Q: What does PET-OMat-S (machine-learned potential) give for Al1 Bi5 Ga4 (Imm2)?
A: The bulk elastic modulus is 36 GPa.

Q: What does HSEsol give for the Al2 As1 In1 P2 (11-20) surface (P3m1) (t_film = 8.0 Å)?
A: The calculated E_g^dir is 2.171 eV.

Q: What does PET-OMat-S (machine-learned potential) give for Mg8Si3Ge (Pm-3m)?
A: The Voigt–Reuss–Hill shear modulus is 44.82 GPa, the E_VRH is 108.3 GPa, the highest Γ-point phonon frequency of the simulation cell is 321.4 cm⁻¹, the Mg2Si–Mg2Ge mixing energy (Fm-3m endmembers as reference) is -0.557 meV atom⁻¹, the polycrystalline Poisson's ratio ν (Hill average) is 0.208 and the isotropic aggregate V_P is 7.347 km/s.

Task: estimate the LDA result for tetragonal chromium monoboride (I4_1/amd).
Answer: near-Fermi-level density of states (DOS, window half-width ≈ 0.4 eV) 0.638 states/eV per atom

Task: estimate the PBEsol result for the yttrium phosphide (001) surface (Fm-3m) (t_film = 5.6 Å).
Answer: E_surf 0.85 J m⁻²

Task: estimate the PBEsol result for the Au2 Ni3 (10-11) surface (R-3m) (t_film = 7.0 Å).
Answer: workfunction 5.13 eV

Q: What does r2SCAN+rVV10 give for a nanosheet of Se1 Sn2 Te1 (P2_1/m) (1 layer thick)?
A: The CBM depth below vacuum is 3.28 eV.

Task: estimate the MACE-MPA-0 (machine-learned potential) result for the rocksalt indium phosphide (001) surface (t_film = 5.5 Å).
Answer: E_surf 0.20 J m⁻²
Measurements on InP (F-43m) find a surface energy of 0.86 J/m² ((110) face, fracture surface energy).